We ran DFT-r2SCAN on a vacancy on the Zn sublattice neighboring H in an interstitial position (V_{Zn}–H_{i}) in zinc-blende ZnS (charge -1, atom: Zn with 4 S at 2.27 to 2.38 Å, 3.7 Å from the defect) (remark: leaves out electrons in basins with no nucleus) and found that its ground-state q_Bader(Zn) is 0.93 e and its change in Zn Bader charge relative to the perfect crystal is -0.01 e.

When a surface Zn atom (bonded to 2 O and F, and to F of the adsorbate; 2.7 Å below the adsorbate-free surface's top heavy atom) beside reacted F2 (split into 2 × F (on Zn)) on fluorinated wurtzite ZnO(10-10), with 11.9 F per nm² (coverage 0.75 per nm²) is calculated with r2SCAN on r2SCAN+rVV10 geometries (remark: the surface is metastable, as it has a lower form; other products may be lower), the Bader atomic charge q(Zn) in the electronic ground state is 1.37 e and the Zn Bader charge (core-hole state, incl. hole charge) is 1.96 e.

When migration of the Zn interstitial in CoSi2 (Fm-3m) is calculated with DFT-r2SCAN, the Bader charge on Zn at the saddle point is 0.30 e, the transition-state zinc magnetic moment is 0 μB, the transition-state relaxation volume is 18.3 Å³, the shortest Zn-Co interatomic distance at the saddle point is 2.37 Å and the shortest Zn-Si interatomic distance at the saddle point is 2.42 Å.